intermetallic Mg4LaZn8 [C2/m], cadmium incorporated on the magnesium sublattice, 1 of 8 replaced / vdW-DF / electronic density of states near the Fermi level (within about 0.4 eV): 0.292 states/eV per atom
intermetallic La3Pd8Cu [Cm] / GGA-PBEsol / electronic density of states near the Fermi level (within about 0.4 eV): 0.460 states/eV per atom